PBEsol ΔSCF on r2SCAN+rVV10 geometries run on bare Ru(0001), C atom (in C6H18N3Si; bonded to 3 H and N; C-N 1.45 Å) of reacted SiH(NMe2)3 (split into C6H18N3Si (on Ru) and H (on Ru)), coverage 0.99 per nm² (remark: not checked against measurements; other products may be lower; the hole is probably overscreened in this small cell) finished: core-level C 1s binding-energy shift (relative to C bonded to 3 H and N in gaseous SiH(NMe2)3, after adding the adsorbate-free surface's work function) = -0.59 eV
RPBE ΔSCF on r2SCAN+rVV10 geometries run on Ir(111)-(2×2) with 0.25 ML of O in fcc sites, C atom (in CH3; bonded to 3 H, and to O of the surface) of reacted AlMeCl2 (split into AlCl2 (on Ir and O) and CH3 (on O)), adsorbate coverage of 0.98 per nm² (remark: not checked against measurements; other products may be lower) finished: core-level C 1s binding-energy shift (relative to C bonded to 3 H and Al in gaseous AlMeCl2, after adding the adsorbate-free surface's work function) = 0.45 eV
HSE06 ΔSCF on r2SCAN+rVV10 geometries run on (101) face of alpha-cristobalite SiO2 carrying 4.9 hydroxyls per square nanometre as single silanols, C atom (in C16H41N4Nb; bonded to 2 H, N and C; C-N 1.50 Å, C-C 1.51 Å) of reacted Nb(NtBu)(NEt2)3 (turned into C16H41N4Nb (with H2 from the slab, on O)), adsorbate coverage of 0.61 per nm² (remark: not checked against measurements; other products may be lower) finished: core-level C 1s binding-energy shift (relative to C bonded to 2 H, N and C in gaseous Nb(NtBu)(NEt2)3) = 0.00 eV
PBEsol ΔSCF on r2SCAN+rVV10 geometries run on bare monoclinic HfO2(-111), C atom (bonded to 2 O and C, and to O of the surface) of intact adsorbed acetic acid, coverage 0.76 per nm² (remark: not checked against measurements; at best metastable, as a reacted form is lower) finished: core-level C 1s binding-energy shift (relative to C bonded to 2 O and C in gaseous AcOH) = -0.88 eV
PBEsol ΔSCF on r2SCAN+rVV10 geometries run on (0001) surface of β-Si3N4 with NH2 and NH coverages of 6.0 and 6.0 nm⁻², C atom (in C8H11O2Si; bonded to 3 H and O; one of 2 alike) of the adsorbed product of the step N-H* + SiPh(OMe)3 → N-SiPh(OMe)2* + MeOH, adsorbate coverage of 0.67 per nm² (remark: not checked against measurements; the product may have lower forms) finished: core-level C 1s binding-energy shift (relative to C bonded to 3 H and O in gaseous SiPh(OMe)3) = -1.54 eV
HSE06 ΔSCF on r2SCAN+rVV10 geometries run on silicon (100) surface in the 2×1 reconstruction with one hydrogen atom bonded to each dimer atom, C atom (in C4H10AlO; bonded to H, O and 2 C) of the adsorbed product of the step Si-H* + AlMe2(OiPr) → Si-AlMe(OiPr)* + CH4, adsorbate coverage of 0.85 per nm² (remark: not checked against measurements; the product may have lower forms) finished: core-level C 1s binding-energy shift (relative to C bonded to H, O and 2 C in gaseous AlMe2(OiPr)) = -1.05 eV
RPBE ΔSCF on r2SCAN+rVV10 geometries run on clean Rh(111), C atom (in C2H6ClSi; bonded to 3 H and Si; one of 2 alike) of reacted SiMe2Cl2 (split into C2H6ClSi (on Rh) and Cl (on Rh)), adsorbate coverage of 1.01 per nm² (remark: not checked against measurements; other products may be lower) finished: core-level C 1s binding-energy shift (relative to C bonded to 3 H and Si in gaseous SiMe2Cl2, after adding the adsorbate-free surface's work function) = -1.91 eV
r2SCAN ΔSCF on r2SCAN+rVV10 geometries run on Mo(110), with half a layer of O in threefold hollows (2×1), C atom (bonded to H and 2 N) of intact adsorbed imidazole, coverage 0.89 per nm² (remark: not checked against measurements; at best metastable, as a reacted form is lower) finished: core-level C 1s binding-energy shift (relative to C bonded to H and 2 N in gaseous imidazole, after adding the adsorbate-free surface's work function) = -0.54 eV, initial-state part of the C 1s shift (relative to C bonded to H and 2 N in gaseous imidazole, after adding the adsorbate-free surface's work function) = 2.67 eV, final-state (screening) part of the C 1s shift (relative to C bonded to H and 2 N in gaseous imidazole, after adding the adsorbate-free surface's work function) = -3.21 eV
r2SCAN ΔSCF run on cubic C (Fd-3m, #227), C interstitial (C_i), charge -2, atom: C with 3 C at 1.33 to 1.40 Å, bonded to the defect's own C (remark: such values missed their lab check) finished: core-level C 1s binding-energy shift (relative to the perfect crystal) = -7.02 eV, initial-state part of the C 1s shift (relative to the perfect crystal) = -6.58 eV, final-state (screening) part of the C 1s shift (relative to the perfect crystal) = -0.44 eV
r2SCAN ΔSCF on HSE06 geometries run on SiO2 on the polar faces of 4H-SiC, C atom (bonded to 1 C at 1.30 Å and 2 Si at 1.83 Å; bonded to the added C; 6.1 Å into the 4H-SiC from the interface at the C face (000-1) of 4H-SiC) at interstitial C (charge +1; spin moment 1 μB; 5.3 Å into the 4H-SiC from the interface at the C face (000-1) of 4H-SiC) in a stack (remark: atoms' shifts narrowly missed their lab check; one small model of the interface; the mean of any spin-split line; includes a move of the unpaired electrons, which photoemission may not show) finished: core-level C 1s binding-energy shift (relative to the mean line inside the 4H-SiC without the defect) = 1.01 eV
RPBE ΔSCF on r2SCAN+rVV10 geometries run on bare TiN(100), C atom (bonded to 3 H and Al, and to Ti of the surface; one of 2 alike) of intact adsorbed AlMe3, coverage 0.86 per nm² (remark: not checked against measurements; the hole is probably overscreened in this small cell) finished: core-level C 1s binding-energy shift (relative to C bonded to 3 H and Al in gaseous AlMe3, after adding the adsorbate-free surface's work function) = -2.41 eV
HSE06 ΔSCF on r2SCAN+rVV10 geometries run on a-Al2O3 (7.2 OH/nm²), C atom (bonded to 3 H and Si; one of 3 alike) of intact adsorbed SiMe3(OEt), adsorbate coverage of 0.90 per nm² (remark: not checked against measurements; one small patch, and a learned potential made the glass; the surface is metastable, as it has a lower form) finished: core-level C 1s binding-energy shift (relative to C bonded to 3 H and Si in gaseous SiMe3(OEt)) = 0.04 eV
r2SCAN ΔSCF on r2SCAN+rVV10 geometries run on bare W(110), C atom (in C8H23N4Ti; bonded to 2 H and N, and to 3 W of the surface; one of 2 alike) of reacted Ti(NMe2)4 (split into C8H23N4Ti (on W) and H (on W)), coverage 0.88 per nm² (remark: not checked against measurements; other products may be lower) finished: core-level C 1s binding-energy shift (relative to C bonded to 3 H and N in gaseous Ti(NMe2)4, after adding the adsorbate-free surface's work function) = -0.39 eV, initial-state part of the C 1s shift (relative to C bonded to 3 H and N in gaseous Ti(NMe2)4, after adding the adsorbate-free surface's work function) = 2.90 eV, final-state (screening) part of the C 1s shift (relative to C bonded to 3 H and N in gaseous Ti(NMe2)4, after adding the adsorbate-free surface's work function) = -3.29 eV